Relaxed structures from a DFT study of Ru(CH3)Cp(CO)2 adsorbed on Ru(0001) precovered with 10.1 O per nm²

They can include metastable forms and reference structures, such as a clean host or a free molecule. Learned potentials proposed many of the starting structures, and made any amorphous part.

A slab (C8H8O18Ru101), relaxed in rev-vdW-DF2 with the first 50 atoms held:
135
Lattice="13.5531 0 0 -6.7765 11.7373 0 0 0 27.5" pbc="T T F"
Ru 0 1.565 6
Ru 2.711 1.565 6
Ru 5.421 1.565 6
Ru 8.132 1.565 6
Ru 10.842 1.565 6
Ru -1.355 3.912 6
Ru 1.355 3.912 6
Ru 4.066 3.912 6
Ru 6.777 3.912 6
Ru 9.487 3.912 6
Ru -2.711 6.26 6
Ru 0 6.26 6
Ru 2.711 6.26 6
Ru 5.421 6.26 6
Ru 8.132 6.26 6
Ru -4.066 8.607 6
Ru -1.355 8.607 6
Ru 1.355 8.607 6
Ru 4.066 8.607 6
Ru 6.776 8.607 6
Ru -5.421 10.955 6
Ru -2.711 10.955 6
Ru 0 10.955 6
Ru 2.711 10.955 6
Ru 5.421 10.955 6
Ru 1.355 0.782 8.138
Ru 4.066 0.782 8.138
Ru 6.777 0.782 8.138
Ru 9.487 0.782 8.138
Ru 12.198 0.782 8.138
Ru 0 3.13 8.138
Ru 2.711 3.13 8.138
Ru 5.421 3.13 8.138
Ru 8.132 3.13 8.138
Ru 10.843 3.13 8.138
Ru -1.355 5.477 8.138
Ru 1.355 5.477 8.138
Ru 4.066 5.477 8.138
Ru 6.777 5.477 8.138
Ru 9.487 5.477 8.138
Ru -2.711 7.825 8.138
Ru 0 7.825 8.138
Ru 2.711 7.825 8.138
Ru 5.421 7.825 8.138
Ru 8.132 7.825 8.138
Ru -4.066 10.172 8.138
Ru -1.355 10.172 8.138
Ru 1.355 10.172 8.138
Ru 4.066 10.172 8.138
Ru 6.777 10.172 8.138
Ru 5.425 1.552 10.245
Ru 9.486 3.928 10.238
Ru 8.134 6.26 10.248
Ru -4.06 8.607 10.25
Ru -1.34 8.607 10.244
Ru -5.428 10.948 10.249
Ru 0.013 1.559 10.3
Ru 2.718 1.574 10.257
Ru 8.133 1.575 10.261
Ru 10.835 1.565 10.296
Ru -1.359 3.908 10.271
Ru 1.376 3.924 10.25
Ru 4.055 3.908 10.312
Ru 6.787 3.91 10.31
Ru 5.425 6.25 10.257
Ru -2.716 6.27 10.313
Ru 0.012 6.255 10.268
Ru 2.704 6.254 10.27
Ru 1.358 8.589 10.309
Ru 4.069 8.616 10.274
Ru 6.784 8.611 10.347
Ru 2.729 10.945 10.261
Ru 5.414 10.927 10.251
Ru -2.712 10.957 10.31
Ru -0.001 10.967 10.282
Ru 1.383 0.758 12.408
Ru 4.101 0.758 12.439
Ru 6.733 0.767 12.435
Ru 9.458 0.765 12.41
Ru -0.084 3.075 12.442
Ru 2.684 3.143 12.422
Ru 10.942 3.112 12.441
Ru 5.425 3.177 12.393
Ru 8.157 3.15 12.413
Ru 6.745 5.439 12.423
Ru -1.393 5.509 12.38
Ru 9.539 5.46 12.416
Ru -2.715 7.843 12.427
Ru 2.691 7.818 12.448
Ru 8.139 7.828 12.426
Ru 0.02 7.88 12.431
Ru -4.077 10.173 12.422
Ru -1.329 10.226 12.38
Ru 1.329 10.16 12.364
Ru 6.773 10.184 12.443
Ru 12.191 0.888 12.45
Ru 4.095 5.417 12.469
Ru 1.349 5.468 12.477
Ru 5.457 7.824 12.461
Ru 4.07 10.181 12.479
O 2.734 1.565 13.644
O 8.115 1.571 13.641
O 8.141 6.227 13.634
O -0.09 6.284 13.636
O 5.421 1.65 13.665
O 1.289 3.853 13.665
O 9.561 3.895 13.655
O 2.726 6.241 13.683
O 5.453 6.217 13.702
O -4.052 8.603 13.683
O 4.074 8.593 13.668
O -1.322 8.725 13.654
O 2.609 10.929 13.652
O -5.419 10.954 13.686
O 5.442 11.039 13.662
O 12.193 2.351 13.84
H -1.819 7.067 15.567
H -0.649 4.628 15.65
C -1.685 4.846 15.896
C -2.296 6.138 15.868
C 9.898 5.983 16.302
C 10.908 3.901 16.356
H 9.159 6.778 16.371
H 11.067 2.83 16.458
C 9.683 4.607 16.6
H 8.749 4.164 16.937
H 0.357 5.889 17.765
Ru -2.288 5.405 18.033
H 0.113 4.149 18.155
C -0.177 5.177 18.406
C -2.228 6.987 19.036
H 0.064 5.377 19.456
C 10.977 4.366 19.56
O -2.191 7.974 19.636
O 10.79 3.703 20.489

A slab (C8H8O18Ru101), relaxed in rev-vdW-DF2 with the first 50 atoms held:
135
Lattice="13.5531 0 0 -6.7765 11.7373 0 0 0 27.5" pbc="T T F"
Ru 0 1.565 6
Ru 2.711 1.565 6
Ru 5.421 1.565 6
Ru 8.132 1.565 6
Ru 10.842 1.565 6
Ru -1.355 3.912 6
Ru 1.355 3.912 6
Ru 4.066 3.912 6
Ru 6.777 3.912 6
Ru 9.487 3.912 6
Ru -2.711 6.26 6
Ru 0 6.26 6
Ru 2.711 6.26 6
Ru 5.421 6.26 6
Ru 8.132 6.26 6
Ru -4.066 8.607 6
Ru -1.355 8.607 6
Ru 1.355 8.607 6
Ru 4.066 8.607 6
Ru 6.776 8.607 6
Ru -5.421 10.955 6
Ru -2.711 10.955 6
Ru 0 10.955 6
Ru 2.711 10.955 6
Ru 5.421 10.955 6
Ru 1.355 0.782 8.138
Ru 4.066 0.782 8.138
Ru 6.777 0.782 8.138
Ru 9.487 0.782 8.138
Ru 12.198 0.782 8.138
Ru 0 3.13 8.138
Ru 2.711 3.13 8.138
Ru 5.421 3.13 8.138
Ru 8.132 3.13 8.138
Ru 10.843 3.13 8.138
Ru -1.355 5.477 8.138
Ru 1.355 5.477 8.138
Ru 4.066 5.477 8.138
Ru 6.777 5.477 8.138
Ru 9.487 5.477 8.138
Ru -2.711 7.825 8.138
Ru 0 7.825 8.138
Ru 2.711 7.825 8.138
Ru 5.421 7.825 8.138
Ru 8.132 7.825 8.138
Ru -4.066 10.172 8.138
Ru -1.355 10.172 8.138
Ru 1.355 10.172 8.138
Ru 4.066 10.172 8.138
Ru 6.777 10.172 8.138
Ru 4.085 8.59 10.244
Ru 6.774 8.605 10.241
Ru 2.707 10.933 10.239
Ru 0.009 1.567 10.269
Ru 2.707 1.585 10.274
Ru 5.421 1.56 10.289
Ru 8.146 1.556 10.289
Ru 10.844 1.585 10.264
Ru -1.361 3.893 10.281
Ru 1.365 3.908 10.274
Ru 4.057 3.924 10.273
Ru 6.776 3.895 10.268
Ru 9.513 3.923 10.261
Ru -2.721 6.263 10.253
Ru 0.003 6.265 10.267
Ru 2.724 6.268 10.264
Ru 5.394 6.278 10.294
Ru 8.15 6.263 10.291
Ru -4.057 8.602 10.269
Ru -1.353 8.612 10.289
Ru 1.367 8.604 10.285
Ru -2.693 10.936 10.274
Ru 0.004 10.933 10.25
Ru 5.426 10.95 10.298
Ru -5.414 10.958 10.281
Ru 1.332 5.514 12.347
Ru 6.809 5.495 12.324
Ru 4.061 10.149 12.344
Ru 4.065 0.767 12.422
Ru 9.524 0.756 12.41
Ru 12.203 0.75 12.446
Ru 6.793 0.88 12.441
Ru 5.529 3.059 12.407
Ru 8.04 3.089 12.419
Ru -1.346 5.475 12.414
Ru 9.435 5.476 12.424
Ru 0.053 7.778 12.372
Ru 8.162 7.789 12.403
Ru 1.387 10.168 12.402
Ru 6.735 10.19 12.408
Ru 1.336 0.779 12.497
Ru 0 3.146 12.496
Ru 2.742 3.134 12.474
Ru 10.806 3.109 12.509
Ru 4.084 5.524 12.528
Ru -2.72 7.788 12.477
Ru 2.668 7.763 12.471
Ru 5.366 7.834 12.477
Ru -4.046 10.154 12.521
Ru -1.319 10.212 12.479
O 4.195 3.875 13.617
O -1.233 8.549 13.62
O 6.789 8.595 13.606
O 0.083 11.017 13.649
O -0.039 1.533 13.708
O 10.814 1.492 13.702
O 2.766 1.564 13.689
O 9.334 3.914 13.658
O -1.345 3.965 13.683
O 1.381 4.062 13.664
O -2.718 6.209 13.66
O -4.086 8.533 13.71
O -5.492 10.932 13.686
O 2.774 10.887 13.655
O -2.657 10.998 13.717
O 6.791 2.356 13.828
C 5.379 6.267 14.02
O 6.408 5.688 14.433
C 2.035 7.447 14.371
Ru 4.015 7.422 14.919
O 1.034 7.403 15.013
H 5.306 10.232 15.011
H 2.657 5.01 15.151
C 4.902 9.456 15.658
C 3.347 5.527 15.819
H 2.747 10.029 15.819
H 4.235 4.913 16.001
H 6.696 8.162 16.049
C 3.555 9.361 16.106
C 5.644 8.372 16.227
H 2.827 5.763 16.752
C 3.45 8.206 16.931
C 4.755 7.6 17.019
H 2.541 7.855 17.411
H 5.015 6.713 17.589

A slab (C8H8O18Ru101), relaxed in rev-vdW-DF2 with the first 50 atoms held:
135
Lattice="13.5531 0 0 -6.7765 11.7373 0 0 0 27.5" pbc="T T F"
Ru 0 1.565 6
Ru 2.711 1.565 6
Ru 5.421 1.565 6
Ru 8.132 1.565 6
Ru 10.842 1.565 6
Ru -1.355 3.912 6
Ru 1.355 3.912 6
Ru 4.066 3.912 6
Ru 6.777 3.912 6
Ru 9.487 3.912 6
Ru -2.711 6.26 6
Ru 0 6.26 6
Ru 2.711 6.26 6
Ru 5.421 6.26 6
Ru 8.132 6.26 6
Ru -4.066 8.607 6
Ru -1.355 8.607 6
Ru 1.355 8.607 6
Ru 4.066 8.607 6
Ru 6.776 8.607 6
Ru -5.421 10.955 6
Ru -2.711 10.955 6
Ru 0 10.955 6
Ru 2.711 10.955 6
Ru 5.421 10.955 6
Ru 1.355 0.782 8.138
Ru 4.066 0.782 8.138
Ru 6.777 0.782 8.138
Ru 9.487 0.782 8.138
Ru 12.198 0.782 8.138
Ru 0 3.13 8.138
Ru 2.711 3.13 8.138
Ru 5.421 3.13 8.138
Ru 8.132 3.13 8.138
Ru 10.843 3.13 8.138
Ru -1.355 5.477 8.138
Ru 1.355 5.477 8.138
Ru 4.066 5.477 8.138
Ru 6.777 5.477 8.138
Ru 9.487 5.477 8.138
Ru -2.711 7.825 8.138
Ru 0 7.825 8.138
Ru 2.711 7.825 8.138
Ru 5.421 7.825 8.138
Ru 8.132 7.825 8.138
Ru -4.066 10.172 8.138
Ru -1.355 10.172 8.138
Ru 1.355 10.172 8.138
Ru 4.066 10.172 8.138
Ru 6.777 10.172 8.138
Ru 4.088 8.59 10.246
Ru 6.774 8.604 10.24
Ru 0.008 1.574 10.256
Ru 2.716 1.567 10.327
Ru 5.43 1.563 10.257
Ru 8.138 1.553 10.274
Ru 10.842 1.573 10.274
Ru -1.356 3.895 10.28
Ru 1.353 3.911 10.254
Ru 4.074 3.92 10.266
Ru 6.777 3.895 10.291
Ru 9.495 3.909 10.264
Ru -2.719 6.264 10.251
Ru 0.005 6.26 10.267
Ru 2.723 6.262 10.267
Ru 5.397 6.281 10.294
Ru 8.143 6.263 10.289
Ru -4.058 8.606 10.269
Ru -1.351 8.606 10.282
Ru 1.366 8.598 10.28
Ru -2.705 10.94 10.27
Ru 2.717 10.945 10.252
Ru 5.43 10.948 10.296
Ru -5.412 10.951 10.262
Ru 0.002 10.954 10.284
Ru 6.808 5.453 12.336
Ru 4.064 10.149 12.346
Ru 12.204 0.746 12.434
Ru 1.374 0.782 12.424
Ru 4.036 0.783 12.445
Ru 2.709 3.12 12.419
Ru 5.454 3.102 12.395
Ru 8.093 3.16 12.428
Ru -1.345 5.475 12.407
Ru 1.333 5.514 12.357
Ru 9.434 5.475 12.425
Ru 0.045 7.775 12.363
Ru 8.152 7.794 12.398
Ru 1.396 10.126 12.409
Ru 6.735 10.186 12.407
Ru 6.788 0.794 12.485
Ru 9.524 0.76 12.503
Ru 0.033 3.14 12.478
Ru 10.836 3.118 12.536
Ru 4.087 5.528 12.531
Ru -2.718 7.79 12.467
Ru 2.667 7.759 12.472
Ru 5.376 7.837 12.49
Ru -4.056 10.188 12.498
Ru -1.332 10.168 12.496
O 4.105 3.875 13.622
O -1.251 8.515 13.638
O 6.799 8.6 13.62
O 0.039 1.524 13.669
O 10.899 1.486 13.726
O 5.388 1.598 13.683
O 8.124 1.622 13.682
O -1.304 3.969 13.682
O 1.406 4.02 13.659
O 9.365 3.973 13.697
O -2.722 6.216 13.651
O -4.088 8.556 13.685
O 2.79 10.822 13.684
O 0.08 10.896 13.674
O -5.473 10.983 13.676
O -2.717 10.996 13.722
C 5.384 6.262 14.026
C 2.045 7.458 14.379
O 6.403 5.676 14.451
Ru 4.023 7.423 14.927
O 1.048 7.42 15.026
H 5.272 10.252 15.029
H 2.643 5.028 15.157
C 4.889 9.465 15.674
C 3.348 5.529 15.821
H 2.727 10.006 15.873
H 4.233 4.904 15.981
H 6.704 8.193 16.029
C 3.549 9.347 16.14
C 5.653 8.386 16.222
H 2.847 5.756 16.765
C 4.785 7.591 17.016
C 3.471 8.182 16.953
H 2.574 7.816 17.442
H 5.066 6.702 17.572
